DFT results

## K3(CO3)2 (space group Pnnm)
DFT-r2SCAN results
electronic DOS at the Fermi energy: 0.78 per eV per atom

## NbFe2B2 (space group I4/mmm)
DFT-r2SCAN results
electronic DOS at the Fermi energy: 0.39 per eV per atom